According to PBEsol, trirutile-type MgTa2O6 (ε_biax = -1.5% in the (001) plane) has an average electron effective mass of 1.34 m₀.
According to HSE06, AlGa3PAs2Sb in P1 (remark: doubtful) has an average electron effective mass of 0.12 m₀.
According to r2SCAN, Ag2ScAlO4 in R-3m has an average electron effective mass of 0.53 m₀.
According to PBEsol, InTaF6 in R-3 (remark: doubtful) has an average electron effective mass of 3.28 m₀.
At the r2SCAN+D3(BJ) level, Cd2Zn3Se5 in I-4m2 (+2.4% biaxial strain in the (001) plane) shows an average electron effective mass of 0.11 m₀.
At the r2SCAN level, BaSr2Mg3O6 in C2 (shear strain of +3% between the [100] and [010] directions) shows an average electron effective mass of 0.42 m₀.
According to PBEsol, La4SiO8 in C2/m has an average electron effective mass of 0.63 m₀.
At the HLE17 level, 1:2 ordered perovskite Ba3MgTa2O9 (pressurized to 9 GPa) shows an average electron effective mass of 0.85 m₀.
According to WC, Mg2CdHgTe4 in I-4 (ε_biax = -3% in the (001) plane) has an average electron effective mass of 0.11 m₀.
According to SOGGA, Rn in P63/mmc has an average electron effective mass of 0.37 m₀.
At the PBEsol level, Rb2I3BrF2 in Cmcm (Amm2 order with 50% unlike pairs) shows an average electron effective mass of 0.35 m₀.
At the TASK level, AlB4N5 in I-4 (uniaxial strain ∥ [001]: +1.5%) shows an average electron effective mass of 0.39 m₀.
At the PBEsol level, ZrSi3C4 in Amm2 shows an average electron effective mass of 0.46 m₀.
According to mBEEF, Ca2CdO3 in P-3m1 (on the lattice of Ca2MgO3) has an average electron effective mass of 0.48 m₀.
At the PBEsol level, RbYIn2I6 in R3 (remark: doubtful) shows an average electron effective mass of 1.76 m₀.
According to HSE06, SnReF6 in R-3 has an average electron effective mass of 1.99 m₀.
At the PBEsol level, Ba2GeS3 in C2/c shows an average electron effective mass of 0.58 m₀.
According to PBEsol, In3Ga4P6As in Cm has an average electron effective mass of 0.07 m₀.
At the revTPSS level, HfSnGe2O8 in C2/m shows an average electron effective mass of 0.28 m₀.
According to LDA, SrBi2O4 in C2/m (pressurized to 1 GPa) has an average electron effective mass of 0.44 m₀.
According to r2SCAN, LiTaS3 in Pnma (ε_biax = +1% in the (010) plane) has an average electron effective mass of 0.85 m₀.
At the HSE06 level, AuScO2 in R-3m (on the lattice of AgScO2) shows an average electron effective mass of 0.59 m₀.
According to r2SCAN, ordered Hg0.6Zn0.4S in I-4m2 (uniaxial strain ∥ [001]: +1%) has an average electron effective mass of 0.08 m₀.
According to PBEsol, CdSiP2 in I-42d (ε_biax = -1.5% in the (001) plane) has an average electron effective mass of 0.33 m₀.
According to r2SCAN, Cd3ZnS3Se in Amm2 has an average electron effective mass of 0.14 m₀.
At the LDA level, cubic PbTiO3 in Pm-3m (remark: doubtful) shows an average electron effective mass of 0.66 m₀.
At the vdW-DF2 level, ScGa3Al3Sb7 in R3m (remark: doubtful: the gap is so narrow that the bands may be inverted) shows an average electron effective mass of 0.05 m₀.
At the r2SCAN level, Pb3CdTe4 in P-43m shows an average electron effective mass of 0.24 m₀.
At the GLLB-SC level, PbBeZn2S4 in P3m1 shows an average electron effective mass of 1.21 m₀.
At the r2SCAN level, RbKAuAs in P2_1/m shows an average electron effective mass of 0.34 m₀.
According to r2SCAN+D3(BJ), C3I3As3 in R-3c (at 3 GPa) has an average electron effective mass of 0.56 m₀.
According to PBEsol, ordered In0.5Sc0.5N in P-3m1 has an average electron effective mass of 0.17 m₀.